DFT results

compound; system; method; remark; energy change on moving the solute from a substitutional site in bulk CoSi₂ to the segregation site [eV]
Cl occupying a Co site at the coincidence-site-lattice Σ5 (310)[001] symmetric tilt boundary in fluorite CoSi₂; X_Co substitutional at the GB, distance to GB plane 1.2 Å, one X atom per 0.89 nm²; r²SCAN; not checked against measurements; -0.74
cobalt substituted for silicon at the coincidence interface between silicon-terminated CoSi₂(111) and nitrogen-terminated WC-structured TaN(0001); substituting on the most compressed Si site, one antisite atom per 0.86 nm², matched at 7:12 surface cells, rotated by 10.9°, TaN strained by -2.2% and -2.2%; r²SCAN; "not checked against measurements; an idealized interface, with no sites tried inside the TaN; a lower structure may exist; the clean interface may be only metastable"; -0.03